Relaxed structures from a DFT study of N2 adsorbed on Ru(0001) precovered with 5.9 Cl per nm²

They can include metastable forms and reference structures, such as a clean host or a free molecule. Learned potentials proposed many of the starting structures, and made any amorphous part.

A slab (Cl6N2Ru64), relaxed in rev-vdW-DF2 with the first 32 atoms held:
72
Lattice="10.8425 0 0 -5.4212 9.3898 0 0 0 22.5" pbc="T T F"
Ru 0 1.565 6
Ru 2.711 1.565 6
Ru 5.421 1.565 6
Ru 8.132 1.565 6
Ru -1.355 3.912 6
Ru 1.355 3.912 6
Ru 4.066 3.912 6
Ru 6.777 3.912 6
Ru -2.711 6.26 6
Ru 0 6.26 6
Ru 2.711 6.26 6
Ru 5.421 6.26 6
Ru -4.066 8.607 6
Ru -1.355 8.607 6
Ru 1.355 8.607 6
Ru 4.066 8.607 6
Ru 1.355 0.783 8.138
Ru 4.066 0.783 8.138
Ru 6.777 0.783 8.138
Ru 9.487 0.783 8.138
Ru 0 3.13 8.138
Ru 2.711 3.13 8.138
Ru 5.421 3.13 8.138
Ru 8.132 3.13 8.138
Ru -1.355 5.477 8.138
Ru 1.355 5.477 8.138
Ru 4.066 5.477 8.138
Ru 6.777 5.477 8.138
Ru -2.711 7.825 8.138
Ru 0 7.825 8.138
Ru 2.711 7.825 8.138
Ru 5.421 7.825 8.138
Ru -0.003 1.568 10.278
Ru 2.712 1.574 10.269
Ru 5.427 1.559 10.265
Ru 8.148 1.559 10.266
Ru -1.342 3.913 10.278
Ru 1.358 3.899 10.279
Ru 4.067 3.911 10.268
Ru 6.775 3.917 10.27
Ru -0.005 6.249 10.268
Ru -2.704 6.253 10.271
Ru 2.727 6.258 10.269
Ru 5.425 6.257 10.286
Ru -4.066 8.595 10.271
Ru -1.347 8.608 10.261
Ru 1.355 8.605 10.263
Ru 4.073 8.608 10.27
Ru 9.498 0.737 12.34
Ru 1.385 0.784 12.304
Ru 4.057 0.771 12.313
Ru 6.781 0.796 12.312
Ru 5.435 3.111 12.319
Ru 8.124 3.101 12.3
Ru 2.746 3.162 12.338
Ru 4.07 5.444 12.335
Ru -1.398 5.487 12.34
Ru 1.345 5.498 12.302
Ru 6.808 5.496 12.335
Ru -2.697 7.845 12.314
Ru 0.015 7.816 12.315
Ru 2.689 7.819 12.314
Ru 5.393 7.838 12.339
Ru 0.003 3.129 12.412
Cl 2.788 0.069 14.273
Cl 6.801 2.248 14.271
Cl 1.264 7.07 14.271
N 0.001 3.131 14.39
Cl 3.499 4.245 14.388
Cl -2.711 5.584 14.39
Cl 4.664 8.952 14.39
N 0.001 3.132 15.508

A slab (Cl6N2Ru64), relaxed in rev-vdW-DF2 with the first 32 atoms held:
72
Lattice="10.8425 0 0 -5.4212 9.3898 0 0 0 22.5" pbc="T T F"
Ru 0 1.565 6
Ru 2.711 1.565 6
Ru 5.421 1.565 6
Ru 8.132 1.565 6
Ru -1.355 3.912 6
Ru 1.355 3.912 6
Ru 4.066 3.912 6
Ru 6.777 3.912 6
Ru -2.711 6.26 6
Ru 0 6.26 6
Ru 2.711 6.26 6
Ru 5.421 6.26 6
Ru -4.066 8.607 6
Ru -1.355 8.607 6
Ru 1.355 8.607 6
Ru 4.066 8.607 6
Ru 1.355 0.783 8.138
Ru 4.066 0.783 8.138
Ru 6.777 0.783 8.138
Ru 9.487 0.783 8.138
Ru 0 3.13 8.138
Ru 2.711 3.13 8.138
Ru 5.421 3.13 8.138
Ru 8.132 3.13 8.138
Ru -1.355 5.477 8.138
Ru 1.355 5.477 8.138
Ru 4.066 5.477 8.138
Ru 6.777 5.477 8.138
Ru -2.711 7.825 8.138
Ru 0 7.825 8.138
Ru 2.711 7.825 8.138
Ru 5.421 7.825 8.138
Ru 0.008 1.565 10.282
Ru 2.703 1.566 10.268
Ru 5.431 1.559 10.271
Ru 8.138 1.562 10.267
Ru -1.343 3.905 10.265
Ru 1.359 3.911 10.284
Ru 4.07 3.909 10.267
Ru 6.775 3.909 10.264
Ru 2.709 6.242 10.272
Ru -2.706 6.266 10.268
Ru 0.008 6.258 10.269
Ru 5.426 6.254 10.259
Ru -4.056 8.606 10.268
Ru -1.348 8.602 10.282
Ru 1.348 8.612 10.279
Ru 4.079 8.615 10.271
Ru 1.361 0.735 12.332
Ru 4.086 0.801 12.309
Ru 6.816 0.792 12.34
Ru 9.459 0.794 12.332
Ru 2.745 3.13 12.322
Ru 5.405 3.124 12.317
Ru 8.124 3.151 12.309
Ru -1.374 5.475 12.311
Ru 1.331 5.497 12.34
Ru 4.078 5.493 12.318
Ru 6.791 5.465 12.311
Ru 0.008 7.794 12.343
Ru 2.729 7.81 12.289
Ru 5.416 7.797 12.312
Ru -2.728 7.851 12.336
Ru 0.015 3.121 12.404
Cl 4.109 2.454 14.272
Cl 8.043 4.728 14.269
Cl 4.193 6.92 14.284
Cl 8.124 0.759 14.385
N 0.096 3.062 14.382
Cl 0.625 6.638 14.387
Cl -3.373 8.988 14.387
N 0.142 3.028 15.498

A slab (Cl6N2Ru64), relaxed in rev-vdW-DF2 with the first 32 atoms held:
72
Lattice="10.8425 0 0 -5.4212 9.3898 0 0 0 22.5" pbc="T T F"
Ru 0 1.565 6
Ru 2.711 1.565 6
Ru 5.421 1.565 6
Ru 8.132 1.565 6
Ru -1.355 3.912 6
Ru 1.355 3.912 6
Ru 4.066 3.912 6
Ru 6.777 3.912 6
Ru -2.711 6.26 6
Ru 0 6.26 6
Ru 2.711 6.26 6
Ru 5.421 6.26 6
Ru -4.066 8.607 6
Ru -1.355 8.607 6
Ru 1.355 8.607 6
Ru 4.066 8.607 6
Ru 1.355 0.783 8.138
Ru 4.066 0.783 8.138
Ru 6.777 0.783 8.138
Ru 9.487 0.783 8.138
Ru 0 3.13 8.138
Ru 2.711 3.13 8.138
Ru 5.421 3.13 8.138
Ru 8.132 3.13 8.138
Ru -1.355 5.477 8.138
Ru 1.355 5.477 8.138
Ru 4.066 5.477 8.138
Ru 6.777 5.477 8.138
Ru -2.711 7.825 8.138
Ru 0 7.825 8.138
Ru 2.711 7.825 8.138
Ru 5.421 7.825 8.138
Ru 0.013 1.569 10.28
Ru 2.704 1.56 10.268
Ru 5.424 1.558 10.261
Ru 8.138 1.574 10.269
Ru -1.349 3.9 10.279
Ru 1.351 3.913 10.277
Ru 4.076 3.918 10.271
Ru 6.785 3.91 10.271
Ru 0.013 6.249 10.266
Ru -2.716 6.259 10.271
Ru 2.714 6.254 10.27
Ru 5.426 6.258 10.286
Ru -4.064 8.608 10.268
Ru -1.348 8.606 10.265
Ru 1.357 8.609 10.263
Ru 4.076 8.595 10.269
Ru 1.345 0.736 12.338
Ru 4.072 0.796 12.314
Ru 6.791 0.774 12.315
Ru 9.464 0.78 12.302
Ru 2.723 3.103 12.305
Ru 5.411 3.107 12.314
Ru 8.102 3.163 12.34
Ru 6.775 5.441 12.335
Ru -1.335 5.498 12.3
Ru 1.4 5.491 12.339
Ru 4.041 5.496 12.338
Ru -2.687 7.823 12.319
Ru -0.011 7.815 12.312
Ru 2.704 7.847 12.314
Ru 5.452 7.839 12.335
Ru 0.002 3.129 12.413
Cl 8.057 0.062 14.271
Cl 4.045 2.247 14.272
Cl -1.264 7.075 14.271
N -0.002 3.133 14.391
Cl 7.362 4.251 14.39
Cl 2.711 5.567 14.389
Cl -4.651 8.94 14.388
N -0.003 3.136 15.508

A slab (Cl6N2Ru64), relaxed in rev-vdW-DF2 with the first 32 atoms held:
72
Lattice="10.8425 0 0 -5.4212 9.3898 0 0 0 22.5" pbc="T T F"
Ru 0 1.565 6
Ru 2.711 1.565 6
Ru 5.421 1.565 6
Ru 8.132 1.565 6
Ru -1.355 3.912 6
Ru 1.355 3.912 6
Ru 4.066 3.912 6
Ru 6.777 3.912 6
Ru -2.711 6.26 6
Ru 0 6.26 6
Ru 2.711 6.26 6
Ru 5.421 6.26 6
Ru -4.066 8.607 6
Ru -1.355 8.607 6
Ru 1.355 8.607 6
Ru 4.066 8.607 6
Ru 1.355 0.783 8.138
Ru 4.066 0.783 8.138
Ru 6.777 0.783 8.138
Ru 9.487 0.783 8.138
Ru 0 3.13 8.138
Ru 2.711 3.13 8.138
Ru 5.421 3.13 8.138
Ru 8.132 3.13 8.138
Ru -1.355 5.477 8.138
Ru 1.355 5.477 8.138
Ru 4.066 5.477 8.138
Ru 6.777 5.477 8.138
Ru -2.711 7.825 8.138
Ru 0 7.825 8.138
Ru 2.711 7.825 8.138
Ru 5.421 7.825 8.138
Ru -0.007 1.559 10.269
Ru 2.714 1.557 10.262
Ru 5.428 1.575 10.269
Ru 8.145 1.569 10.279
Ru -1.359 3.914 10.278
Ru 1.366 3.918 10.271
Ru 4.075 3.911 10.271
Ru 6.783 3.901 10.278
Ru -2.697 6.249 10.266
Ru 0.003 6.253 10.27
Ru 2.715 6.258 10.286
Ru 5.416 6.259 10.27
Ru -4.058 8.605 10.265
Ru -1.353 8.608 10.263
Ru 1.365 8.595 10.269
Ru 4.068 8.607 10.268
Ru 9.478 0.736 12.338
Ru 1.361 0.796 12.314
Ru 4.081 0.774 12.316
Ru 6.754 0.781 12.302
Ru 0.013 3.103 12.304
Ru 2.7 3.107 12.314
Ru 5.392 3.162 12.34
Ru 4.065 5.441 12.335
Ru -1.31 5.49 12.34
Ru 1.33 5.495 12.339
Ru 6.797 5.498 12.3
Ru -2.72 7.814 12.312
Ru -0.006 7.846 12.314
Ru 2.742 7.838 12.335
Ru 5.444 7.823 12.319
Ru 8.134 3.127 12.413
Cl 5.353 0.064 14.271
Cl 1.337 2.245 14.273
Cl -3.966 7.07 14.271
N 8.129 3.127 14.39
Cl 4.653 4.252 14.391
Cl 0.001 5.565 14.391
Cl 3.496 8.931 14.386
N 8.126 3.127 15.508
